When a C atom (bonded to 3 H and C; one of 3 alike) of intact adsorbed GaEt3 on amorphous Al2O3 with 7.2 F per nm² (coverage 0.90 per nm²) is calculated with PBEsol ΔSCF on r²SCAN+rVV10 geometries (remark: not checked against measurements; one small patch, and a learned potential made the glass; the surface is metastable, as it has a lower form; a bond of the surface opens), the BE(C 1s) − BE(C 1s of C bonded to 3 H and C in gaseous GaEt3) is 0.42 eV.
We ran PBE0-D3(BJ)//ωB97X-D3(BJ) on the ligand redistribution MoI4(g) + SiH2Cl2(g) → MoHI3(g) + SiHCl2I(g) (remark: not checked against measurements) and found that its molar reaction enthalpy Δ_rH at T = 298 K is 54.4 kJ mol⁻¹.
When Gd at the In position in c-In2O3 (indium site of C2 point symmetry, uncharged defect) is calculated with HSE, the on-site spring constant k_min of gadolinium in the most compliant direction is 14.7 eV/Å², the intermediate principal on-site spring constant k_mid of gadolinium is 17.8 eV/Å² and the on-site force constant of Gd along the stiffest direction is 19.3 eV/Å².
We ran rev-vdW-DF2//r²SCAN+rVV10 on the etch step (*N)2(*NH)Sn(NH2) + HF(g) + H2O(g) → (*N)2(*NH)SnF + H2O(g) + NH3(g) (HF replacing NH2, with H2O as the proton's relay; Sn in place of the reacting Si atom) on (0001)-oriented β-Si3N4 covered by NH2 and NH species at respective areal densities of 6.0 and 6.0 per nm² (1.50 nm² surface cell) (remark: not checked against measurements; a proton is already shared or passed in the adsorbed state) and found that its co-adsorption energy of the two reactant molecules (negative if bound) is -1.45 eV.
When hexafluorobutadiene adsorbed on chlorinated monoclinic HfO2(-111), with 2.3 terminal Cl and 6.9 bridging Cl per nm² (not dissociated, surface concentration 0.76E14 cm-2) is calculated with r²SCAN+rVV10, the slab deformation energy is 0.00 eV, the adsorbate strain energy (distortion/interaction analysis) is 0.00 eV, the interaction energy (E_int) of the distorted fragments, adsorbate and surface is -0.47 eV and the E_ads,nl (nonlocal dispersion part of the adsorption energy) is -0.32 eV.
When an ordered monolayer of the sulfonic acid C6H6O3S (R-SO3H → RSO3* + ½ H2, R = phenyl) on unmodified TiN (100) surface (4.48 × 10¹⁴ molecules/cm², 2 per cell) is calculated with optB88-vdW on rev-vdW-DF2 geometries (remark: not checked against measurements; noisy by about 0.05 eV), the work function of the unfunctionalized surface is 3.19 eV.
We ran GGA-PBEsol on bromine interfacial diffusion at the coincidence-lattice interface of Rh(111) against Al-terminated Al2O3(0001) in its α phase (periodic interface cell with 3:1 surface cells, 30° between the lattices, Al2O3 strain -2.2% × -2.2%) (remark: the same calculation in r2SCAN missed its lab check; an idealized interface; the cell's two interfaces act on each other across the thin layer) and found that its E(substitutional Br) − E(most stable Br state there) is 0.28 eV and its excess energy of the Br_Rh–V_Rh defect complex over the most favorable Br state there is 0.00 eV.
We ran r²SCAN on a Zn atom (bonded to 3 O; 2.91 Å from the defect) at interstitial H (charge +1; as a hydroxyl; nearest metals Zn at 2.4 Å, Zn at 2.5 Å, Zn at 2.6 Å, Zn at 2.6 Å and Ga at 2.8 Å) in amorphous Ga-Zn oxide (Ga:Zn = 1:5) (remark: not checked against measurements; a learned potential made the glass; without the cell's charged background, about 0.2 eV higher per unit of positive charge; with the core hole its sign may differ) and found that its ΔE_B(Zn 1s, initial state) with respect to the pristine-film Zn average is 0.94 eV and its initial-state Zn 1s core-level binding energy shift relative to the same atom in the defect-free structure is 0.14 eV.
When the Ni-doped Σ17(530)[001] symmetric tilt grain boundary in bcc Mo (dopant on Mo site, 3.46 dopant atoms/nm²) is calculated with PBEsol + Landauer transport (remark: the same calculation in r2SCAN missed its lab check on pure metals' clean boundaries; may not be converged), the solute-induced increase in specific grain boundary resistance is -0.065 fΩ m², the resistance–area product (RA) is 0.746 fΩ m², the ⟨R⟩, average electron reflection probability is 48.0 % and the area-normalised Landauer conductance, G/A is 0.6430 ×10¹⁵ S/m².
When cobalt interstitial at an ⟨a⟩ edge dislocation with (0001) glide plane in Co in P6_3/mmc (1/3⟨11-20⟩(0001) slip system, line direction ξ = ⟨1-100⟩, 1 defect per 8.7 Å of line length) is calculated with RPBE (remark: the same calculation in r2SCAN missed its lab check in other metals; may not be converged with the cell's size), the dislocation binding energy E_b (E_b > 0 means attraction) is 2.44 eV.
We ran HSE on Al on Si's site next to F on O's site in ZrSiO4 in I41/amd (charge -1, spin 1/2, about Cs symmetry, nucleus: O with 1 Si at 1.61 Å and 2 Zr at 2.19 to 2.21 Å, 2.21 Å from the atom with the most spin, mean of 2 alike) and found that its a_iso(¹⁷O) is 6.08 MHz, its ¹⁷O dipolar hyperfine coupling T (A∥ = a_iso + 2T) is -1.86 MHz, its net unpaired spin inside the atomic Voronoi polyhedron is 0.041 electrons, its s-orbital spin population in the atom's PAW sphere is -0.001 electrons and its integrated p spin density inside the atomic PAW sphere is 0.002 electrons.
When the gas-phase dissociative ionization e⁻ + V(NMe2)2 → V(NMe2) + NMe2⁺ (rearranged) + 2 e⁻ is calculated with CCSD(T)//ωB97X-D3(BJ) (remark: not checked against measurements), the minimum energy thermochemically required for the reaction at 0 K is 9.24 eV.
We ran r²SCAN+rVV10//rev-vdW-DF2 on the reaction HfH(cyclo[CCHCHCHCH])* → Hf(cyclo[CCHCHCHCH])* + H* on Hf/N-terminated HfN(100) (remark: the same calculation in rev-vdW-DF2 missed its lab check) and found that its activation energy (E_a) relative to the adsorbed reactant state is 1.39 eV.
When the tetragonal (P42/nmc) phase of HfO2 with cation-site Y on 3.12% of cation sites and anion-site H on 1.56% of anion sites (σ = 0, single SQS configuration, Hf31YO63H) is calculated with HSE06 on r²SCAN+rVV10 geometries (remark: the same calculation in r2SCAN+rVV10 missed its lab check), the relative energy with respect to the ferroelectric Pca2_1 phase is 71.4 meV per formula unit.
We ran rev-vdW-DF2 on an ordered monolayer of the amine C10H6F17N (R-NH2 → RNH2*, R = 1H,1H,2H,2H-perfluorodecyl) on bare Pd(111) (2.54 molecules per nm², 1 per cell) (remark: this kind of calculation missed its lab check; r2SCAN+rVV10's magnetism here may be an artefact; such tilts were far too large) and found that its tail tilt angle θ from the surface normal is 51 °.
We ran HSE on interstitial Zr inside the layer in free-standing monolayer ZrNCl (β) (remark: the same atoms are lower as another defect; not checked against measurements) and found that its neutral-defect formation energy with μ_Zr from hcp Zr is 3.83 eV.
When an In atom (bonded to 5 O at 2.11 to 2.21 Å) in amorphous In-Ga-Zn-O (In:Ga:Zn = 3:2:1) (quenched structure 4, no defects) is calculated with r²SCAN with semicore states (remark: such values missed their lab check, which had only other elements; a learned potential made the glass; the sign means little, as η is near 1), the nuclear quadrupole interaction constant C_Q(¹¹⁵In) is 143 MHz.
When an O atom (bonded to 1 Si at 1.65 Å, 1 Zr at 2.11 Å and 1 Hf at 2.12 Å; bonded to the added Si; 3.8 Å into the orthorhombic Hf0.5Zr0.5O2 from the electrode's outer plane that the polarization points away from) at Si on Zr's site (3.2 Å into the orthorhombic Hf0.5Zr0.5O2 from the electrode's outer plane that the polarization points away from) in a stack of orthorhombic Hf0.5Zr0.5O2 between TiN(111) electrodes with 5.6 more O per nm² is calculated with r²SCAN ΔSCF (remark: atoms' shifts narrowly missed their lab check; one small model of the interface; the oxide has a head-to-head domain wall; the oxide's binding energies are probably too high), the O 1s BE (vs. E_F, calibrated to one measured line) is 532.24 eV.
When a pair made of Ga at the Hf position and the O vacancy in HfZrO4 in Pc (polar orthorhombic phase, Hf and Zr in alternate (001) planes, charge -2, spin 1/2, on the O site with 2 Hf and 1 Zr at a mean 2.11 Å, about C1 symmetry, nucleus: Hf with 6 O at 2.03 to 2.33 Å, 3.3 Å from the atom with the most spin) is calculated with HSE (remark: hardly checked against measurements for such a metal; the isotropic part lacks core polarization), the smallest-magnitude principal value of the ¹⁷⁷Hf hyperfine tensor is -3.12 MHz, the intermediate-magnitude principal value of the ¹⁷⁷Hf hyperfine tensor is -3.56 MHz and the ¹⁷⁷Hf A-tensor eigenvalue of largest magnitude is 5.41 MHz.
When the reaction Rh(CH3C(O)CHC(CH2)O)(acac)2* → Rh(acac)2* + CH3C(O)CHC(CH2)O* on Rh(111) precovered with 23.5 B per nm² (1.57 nm² cell, acac: acetylacetonate) is calculated with harmonic transition-state theory on optB88-vdW//rev-vdW-DF2 (remark: the same calculation in rev-vdW-DF2 missed its lab check on clean surfaces' barriers; the surface itself rearranges; the layer rearranges into a lower form than its reference; the layer has a lower arrangement that the search missed; counts from the reactant's rearranged layer; the search may have missed a lower arrangement of the layer), the decadic logarithm of the forward rate coefficient in s⁻¹ at 200 °C is 9.0, the decadic logarithm of the forward rate coefficient in s⁻¹ at 300 °C is 9.9 and the decadic logarithm of the forward rate coefficient in s⁻¹ at 400 °C is 10.5.
When a pair made of Ge at the Al position and Mg at the Al position in wurtzite AlN (charge state 0) is calculated with r²SCAN, the Bader partial charge q on one nitrogen atom lying 3.3 Å from the defect center is -2.16 e, the avg. Bader charge (2 N sites, 3.4 Å from defect center) is -2.40 e, the avg. Bader charge (2 Al sites, 3.4 Å from defect center) is 2.41 e, the avg. Bader charge (3 Al sites, 4.1 Å from defect center) is 2.41 e and the Bader partial charge q on one aluminum atom lying 4.7 Å from the defect center is 2.41 e.
We ran transition-state theory on rev-vdW-DF2 with r²SCAN+rVV10's prefactor on an adsorbed Au monomer on clean ZrO2(-111) (monoclinic phase) (remark: the same calculation in r2SCAN+rVV10 missed its lab check on barriers) and found that its k_hop per path along the easiest direction (T = 25 °C) is 1.5e+07 s⁻¹, its k_hop per path along the easiest direction (T = 100 °C) is 1.6e+08 s⁻¹, its k_hop per path along the easiest direction (T = 250 °C) is 2.4e+09 s⁻¹ and its k_hop per path along the easiest direction (T = 400 °C) is 1.1e+10 s⁻¹.
When a pair made of Si at the As position and interstitial H in c-BAs (charge 0, Cs symmetry, local vibrational mode: the 4th highest of 9) is calculated with r²SCAN, the kinetic energy distribution (KED) fraction for one boron atom 2.00 Å from the defect's silicon is 0.29, the kinetic energy fraction of the mode localized on the larger contributor of the 2 B neighbors at 1.98 Å from the defect Si is 0.24, the kinetic energy fraction of the mode localized on the smaller contributor of the 2 B neighbors at 1.98 Å from the defect Si is 0.22 and the proportion of the vibrational mode's kinetic energy localised on the silicon of the defect is 0.17.
When the reaction NH2* + N2H4 → NHNH2* + NH3 (surface group's replacement) on GaN(10-10), with one NH2 on each top Ga and one H on each top N (0.99 nm² cell) is calculated with transition-state theory on RPBE//r²SCAN+rVV10 (remark: not checked against measurements; a lower path may exist), the common logarithm of the barrier-crossing frequency per free site, in s⁻¹, from the gas at 1 Torr and 100 °C is -27.1, the common logarithm of the barrier-crossing frequency per free site, in s⁻¹, from the gas at 1 Torr and 200 °C is -21.2, the common logarithm of the barrier-crossing frequency per free site, in s⁻¹, from the gas at 1 Torr and 300 °C is -17.3 and the common logarithm of the barrier-crossing frequency per free site, in s⁻¹, from the gas at 1 Torr and 400 °C is -14.5.
We ran HSE on a Ga dangling bond with three N back-bonds and added NH2 near the SiO2 interface on the polar faces of GaN (depth 0.7 Å in the GaN, Ga-polar (0001) face against SiO2, interface 1) (remark: one site in one model; a metastable level; a lower structure may be missing; the passivant also bonds to other atoms; its depth differs with its charge; this method missed its lab check) and found that its E(+2/+1) − E_V, with E_V of GaN is 1.06 eV and its E(+1/0) − E_V, with E_V of GaN is 0.37 eV.
We ran DD-PBE0 on HSE06 geometries on a pair made of Te at the As position and the Ga vacancy in zinc-blende GaAs in F-43m (charge -1, spin 1/2, about Cs symmetry, nucleus: As with 4 Ga at 2.45 to 2.48 Å, 4.06 Å from the atom with the most spin, mean of 2 alike) (remark: sensitive to the k-mesh; the isotropic part lacks core polarization) and found that its ⁷⁵As isotropic hfcc is 14.9 MHz and its ⁷⁵As anisotropic hyperfine constant b (A∥ = a + 2b) is 18.2 MHz.
When an ordered monolayer of the thiol C11H25NS (R-SH → RS* + ½ H2, R = 11-aminoundecyl) on bare (111)-oriented aluminum surface (4.15 × 10¹⁴ molecules/cm², 2 per cell) is calculated with BEEF-vdW on rev-vdW-DF2 geometries (remark: not checked against measurements), the work function of the unfunctionalized surface is 4.27 eV.
When Cl on S's site next to interstitial H in 2H-MoS2 in P63/mmc (2H polytype, at the measured lattice, charge -1, Cs symmetry, local vibrational mode: the 3rd highest of 4) is calculated with HSE, the ω_harm (72-site cell, 1 k-point) is 829 1/cm.
We ran detailed balance with unit sticking on r²SCAN+rVV10//rev-vdW-DF2 on AlH2(hfac) adsorbed on Al/Cu-terminated η2-CuAl(001) (axes b < c < a) (hfac: hexafluoroacetylacetonate) (remark: the same calculation in rev-vdW-DF2 missed its lab check on binding energies) and found that its base-10 logarithm of the desorption rate constant in s⁻¹ at 200 °C is -19.5, its base-10 logarithm of the desorption rate constant in s⁻¹ at 300 °C is -12.7 and its base-10 logarithm of the desorption rate constant in s⁻¹ at 400 °C is -7.9.
We ran LAK with a full core hole on r²SCAN geometries on an O atom (neighbours In at 2.05 Å (which has 6 O), In at 2.10 Å (5 O), In at 2.10 Å (5 O); 2.07 Å from the defect) at an O vacancy (charge +2; the missing O was bonded to 3 In; nearest metals In at 1.8 Å, In at 2.4 Å, In at 2.5 Å, In at 3.2 Å and In at 3.3 Å) in amorphous In-Ga-Zn-O (In:Ga:Zn = 10:1:1) (smeared by 1 eV, energy axis anchored to the peak position measured for ZnO) (remark: such values missed their lab check; a learned potential made the glass) and found that its O K-edge absorption threshold (taken at a cross-section of 0.25 Mb) is 530.95 eV, its O K-edge absorption centroid position in the 528–548 eV window is 538.69 eV, its position of the 1st of 6 absorption peaks at the O K edge is 532.0 eV, its position of the 2nd of 6 oxygen K-edge absorption peaks is 534.2 eV, its hν at O K-edge XAS peak 3 of 6 is 537.2 eV and its X-ray absorption peak energy E_p (O K edge, 4th of 6 peaks) is 541.0 eV.
We ran PBEsol (partly with r²SCAN force constants) + T-matrix and Boltzmann transport on Ir at the Si position in zinc-blende GeSi (modeled as ordered, q = +1 defects at 1E20/cm³, no phonon scattering by electrons or holes) (remark: the same calculation in r2SCAN missed its lab check on dopants that give free carriers; from a small supercell, whose images affect the defect strongly; the real, disordered material conducts heat much less well) and found that its mode-averaged phonon scattering rate at 0.5 THz due solely to defect-induced mass disorder is 0.067 ns⁻¹, its mode-averaged phonon scattering rate at 1 THz due solely to defect-induced mass disorder is 1.6 ns⁻¹, its mode-averaged phonon scattering rate at 1.5 THz due solely to defect-induced mass disorder is 24 ns⁻¹, its mode-averaged phonon scattering rate at 2 THz due solely to defect-induced mass disorder is 190 ns⁻¹, its mode-averaged phonon scattering rate at 3 THz due solely to defect-induced mass disorder is 33 ns⁻¹ and its mode-averaged phonon scattering rate at 4 THz due solely to defect-induced mass disorder is 34 ns⁻¹.
When the band of the bend of CH bonded to two C and Cu (the 7th highest in wavenumber of 8 such; 2 modes per cell) at the reacting site after the step RuCp2 → Ru(C5H5)* + C5H5* on Cu(111) with no preadsorbed species (cell area 0.9 nm²) is calculated with r²SCAN+rVV10 (remark: such values missed their lab check in r2SCAN+rVV10; the product may have lower forms), the lowest harmonic normal-mode frequency within the band is 733 1/cm and the upper end of the band's harmonic frequency range is 742 1/cm.